Simulation summary

gaseous Me2O, name: dimethyl ether by ωB97M-V//ωB97X-D3(BJ) → O 2p weight in the hole orbital created by vertical ionization 70 %, H 1s weight in the hole orbital created by vertical ionization 22 %, C 2p weight in the hole orbital created by vertical ionization 7 %, root-mean-square radius of the orbital emptied on vertical ionisation 1.4 Å
monoclinic hafnium oxide (P2_1/c, #14), N–N defect pair (N_O–N_O), charge +4, at a 3-fold site of O, C1 symmetry, local vibrational mode: the only one, mainly a stretch of N-N by DFT (r2SCAN) (remark: its lab check passed, but had no case like this) → change in harmonic vibrational wavenumber upon ¹⁵N labeling of both ¹⁴N atoms in the defect -75.5 cm-1